Calculated properties

Crystal & Symmetry & System & Theory & Result \\
\hline
ScTi4Cu & P4/mmm & - & r²SCAN+SOC & heat of formation -0.01 eV per atom \\
MgSr2Al7 & P-4m2 & - & PET-OMat-S (machine-learned potential) & lowest ω_opt(Γ) (< 0 if imaginary) 54.71 cm^-1 \\
Cu2Si & P-62m & - & r²SCAN & ρ_calc 7.133 g/cm3; mean nearest-neighbour distance 2.468 Å; lattice parameter along the a axis 6.890 Å; lattice parameter c 2.636 Å; average first-shell bond length around the Cu site 2.560 Å \\
TiGeSi2O8 & Immm & +1.6% biaxial strain in the (001) plane & r²SCAN+D3(BJ) & strain energy per atom 11.12 meV/atom; average in-plane stress (tensile positive) 12.29 GPa \\